Calculated properties

CaS2 (space group P-3m1) was studied in DFT-r2SCAN (remark: doubtful: it includes the strain energy of another functional's geometry), where its energy difference ΔE with respect to the Pna21 phase equals 777.5 meV per atom.
perovskite CdTiO$_3$ (space group Pnma) was studied in MACE-MPA-0 (machine-learned potential), where its energy difference ΔE with respect to the Pna21 phase equals 3.16 meV per atom.